Calculated properties

Compound; Space group; System; Functional; Remark; Result
monoclinic AlGaAsSb; Cm, #8; -; PET-OMat-S (machine-learned potential); -; "VRH shear modulus G 33.08 GPa; E_VRH 82.32 GPa"
SnSi5C4Ge2; P3m1; Bi substituting for Si (site 4 of 5), 1 in 15; PW91; -; electronic DOS in a window of about ±0.4 eV centered on the Fermi energy 0.150 states/eV per atom
trigonal SnTiSe4; P3m1, #156; neutral native titanium interstitial (Ti_i), 24-atom host supercell, chemical potentials taken from the elemental phases; GGA-PBEsol; doubtful: it includes the strain energy of another functional's geometry; formation energy -2.11 eV
cubic AgSe; F-43m, #216; (110) slab, 14.8 Å thick film; r2SCAN+D3(BJ); -; calculated band gap 0.00 eV